brookite-phase TiO2 with 6 of the Ti sites in 8 formula units occupied by Sn, one quasi-random cell, stress-free by HSE06 on r²SCAN+rVV10 geometries (remark: the same calculation in r2SCAN+rVV10 missed its lab check; these methods wrongly put other TiO2 phases below rutile; the brookite cell's phonons weren't tested) -> E − E_rutile 99.8 meV per formula unit
perovskite BaTiO3 with 2 Sn for Ti in 8 formula units, one quasi-random cell, stress-free, space group Cm, pseudocubic axes a ≤ b ≤ c by PBEsol (remark: the same calculation in PBEsol on the r2SCAN+rVV10 structure missed its lab check) -> optical dielectric constant ε_opt (E ∥ a) 5.54, electronic dielectric constant ε_∞ along b 5.54, ε_∞ along c 5.34
amorphous In-Ga-Zn-O (In:Ga:Zn = 4:1:1), O atom (bonded to 1 In, 1 Ga and 2 Zn; 2.82 Å from the defect) at an O vacancy holding one H (charge -1; as H on metal; the missing O was bonded to 2 In, 1 Ga and 1 Zn; nearest metals Zn at 1.8 Å, In at 1.8 Å, Zn at 2.5 Å, In at 2.7 Å and In at 3.5 Å) by LAK on r²SCAN geometries (remark: such values missed their lab check; a learned potential made the glass; it may ionize in a larger cell; metals trap two of the electrons, and in HSE06 such forms are almost never as stable as charge +1) -> ¹⁷O QCC (C_Q) 3.38 MHz
a free-standing (101) film of 8 cation layers cut from polar orthorhombic (Pca21) Hf0.5Zr0.5O2, polar axis c, Hf and Zr in alternate planes, with 2 × (F⁻ added on the positive face and O replaced by F on the negative face) per 37 Å² cell by r²SCAN+rVV10 (remark: not checked against measurements; it may have no barrier to the lower form; only metastable) -> mean d(M–F_2c) at the P⁺ surface 2.21 Å, mean net Bader charge of F coordinated to 2 metal atoms at the positive polar face -0.78 e, mean d(M–O_3c) at the P⁺ surface 2.15 Å, mean net Bader charge of O coordinated to 3 metal atoms at the positive polar face -1.30 e
beta-silicon nitride, Mg_{Si}–v_{N} pair, on the N site with 3 Si neighbours at a mean 1.74 Å, net spin 1 μB at charge -2 and 0 μB at charge -3 by HISS (remark: the pair isn't bound at some charges) -> configuration-coordinate difference ΔQ between the q = -2 and q = -3 equilibrium geometries 1.42 amu^½ Å, ΔR_max between charge states -2 and -3 0.12 Å
fourth intermediate in the aqueous cleavage of the Si-N bond of Si(OSiH3)(NH2)2-NHSiH3 (a cluster model of silicon oxynitride) by HF, 3 further explicit waters, etchant at 1 mol/L, associative path; at this point: adduct by B3LYP-D4/C-PCM -> Si-N bond distance (bond to the leaving group) 1.994 Å, Si–F distance to the incoming group 1.745 Å, entering group–reaction centre–leaving group bond angle 87 degrees
amorphous In-Ga-Zn-O (In:Ga:Zn = 2:1:3), In atom (bonded to 6 O at 2.12 to 2.35 Å), defect-free, quenched sample 1 by r²SCAN with semicore states (remark: such values missed their lab check, which had only other elements; a learned potential made the glass) -> C_Q (e²qQ/h) of ¹¹⁵In 256 MHz
pair of neutral Ta and Os atoms in vacuum, lowest electronic state found, head-on collision, by centre-of-mass energy by scalar-relativistic ωB97M-V (remark: not checked against measurements) -> minimum interatomic separation R_min in a collision at 300 eV 0.979 Å, minimum interatomic separation R_min in a collision at 1000 eV 0.758 Å, minimum interatomic separation R_min in a collision at 3000 eV 0.578 Å
Os3Sn7 (space group Im-3m), r2SCAN structure by r²SCAN + Boltzmann transport with a constant relaxation time (remark: this method missed its lab check on Hall coefficients for a constant mean free path) -> ordinary low-field Hall coefficient R_H at 295 K (negative for electrons) 9.07 ×10⁻¹⁰ m³/C
initially clean Cu(100) after adsorption of 11.8 N atoms per nm², 1.01 nm² cell by r²SCAN+rVV10 (remark: the slab may be too thin; this method missed its lab check on level shifts) -> work function 4.62 eV, ΔΦ relative to the unmodified surface 0.03 eV
CdI2-type hafnium disulfide, O_{i} by r²SCAN+rVV10 with HSE06 band edges (remark: a further charge may be stable; a lower state may be missing) -> most positive thermodynamically stable charge state 0.00 e, minimum stable charge state -2 e
Ru(EtCp)2 adsorbed on bare Cu2O(111), coverage 0.81 per nm², intact by r²SCAN+rVV10 (remark: not checked against measurements; the surface is metastable, as it has a lower form) -> adsorption energy (negative if bound) -1.66 eV
hafnium silicate (space group I41/amd), v_{Si}, charge -1, spin 1/2, about C1 symmetry, nucleus: Hf with 8 O at 1.95 to 2.36 Å, 4.26 Å from the atom with the most spin by PBEsol on HSE06 geometries (remark: the isotropic part lacks core polarization) -> ¹⁷⁷Hf isotropic hyperfine parameter a_iso 9.62 MHz, ¹⁷⁷Hf anisotropic hyperfine parameter b (A∥ = a + 2b) 0.93 MHz
gaseous Co(CO)(NO)(OH2), name: aqua(carbonyl)(nitrosyl)cobalt by ωB97M-V without VV10//ωB97X-D3(BJ) (remark: spin-contaminated) -> dipole moment μ 6.63 D
monoclinic hafnium oxide (space group P21/c), In_{Hf}–H_{i} pair, charge 0, C1 symmetry, local vibrational mode: the 2nd highest of 2, a bend or wag of H across its bond to O by HSE06 at r²SCAN's lattice -> harmonic vibrational frequency 963 cm⁻¹
amorphous In-Ga-Zn-O (In:Ga:Zn = 10:1:1), O atom (bonded to 3 In and 1 Zn; 3.56 Å from the defect) (the higher in shift of 2 such) at an O vacancy (charge +2; the missing O was bonded to 3 In; nearest metals In at 2.4 Å, In at 2.6 Å, In at 2.9 Å, In at 2.9 Å and Zn at 3.2 Å) by r2SCAN (remark: not checked against measurements; a learned potential made the glass; without the cell's charged background, about 0.2 eV higher per unit of positive charge; with the core hole its sign may differ) -> O 1s BE shift (initial state only) vs. mean O BE of the defect-free film 0.45 eV, initial-state O 1s core-level binding energy shift relative to the same atom in the defect-free structure 0.08 eV